Simulation summary

| crystal | symmetry | system | functional | remark | highest optical phonon frequency at Γ [cm⁻¹] |
|---|---|---|---|---|---|
| Ga5N3PAs | Imm2 | - | r2SCAN meta-GGA | without LO-TO splitting | 576 |
| LaMoN3 | Pmc21 | - | PET-OMat-S+D3(BJ) (machine-learned potential) | doubtful: it relaxed to a cell whose proportions differ from the given one's by over 8%; without LO-TO splitting | 899 |
| MgAl8 | I4/mmm | - | PET-OMat-S (machine-learned potential) | without LO-TO splitting | 281 |
| Ti2CuB2 | Cmmm | - | PET-OMAD-S (machine-learned potential) | without LO-TO splitting | 833 |
| VRh | P2/m | -1% biaxial strain in the (001) plane | r2SCAN meta-GGA | without LO-TO splitting | 296 |
| InAl2P3 | P3m1 | - | DFT (PBEsol) | without LO-TO splitting | 437 |
| Mg2Hg2STe3 | Pmm2 | - | PBEsol0+SOC | without LO-TO splitting | 346 |
| MnIrCoGe | F-43m | at 12 GPa | r2SCAN meta-GGA | without LO-TO splitting | 281 |
| Ge5Si3 | Amm2 | - | r2SCAN meta-GGA | without LO-TO splitting | 466 |
| Ga2AlAsSb2 | I-4m2 | - | HSE06 hybrid DFT | without LO-TO splitting | 268 |
| Ca2HfSe4 | I4/mmm | - | r2SCAN meta-GGA | without LO-TO splitting | 258 |
| CdHg3Zn4Te8 | P3m1 | - | PET-OMat-S+D3(BJ) (machine-learned potential) | without LO-TO splitting | 187 |
| BaSn2F6 | Immm | - | r2SCAN meta-GGA | without LO-TO splitting | 320 |
| RaMgPH | P3m1 | - | r2SCAN meta-GGA | without LO-TO splitting | 1039 |
| CdZnSeTe | I212121 | at a pressure of 2 GPa | HSE06 hybrid DFT | without LO-TO splitting | 207 |
| Nb2Si3C5 | R3m | - | r2SCAN meta-GGA | without LO-TO splitting | 850 |